Compound; Case; Method; Remark; log10(r_net / s⁻¹) per site at 150 °C, competing reactions neglected; log10(r_net / s⁻¹) per site at 250 °C, competing reactions neglected; log10(r_net / s⁻¹) per site at 350 °C, competing reactions neglected
a-HfO2 surface covered with fluorine at 6.7 atoms/nm²; "reaction [C6H7N]* + HfCl4 → [C6H7N]·HfCl4 at a full inhibitor layer of aniline (bound by aniline → aniline*; 3.3 per nm²), surface cell area 1.19 nm², p = 10 Pa"; transition-state theory on r²SCAN+rVV10; "not checked against measurements; an unconfirmed saddle; one patch of a glass that a learned potential made; the slab has a lower form; with estimated vibrations"; -4.4; -2.7; -2.1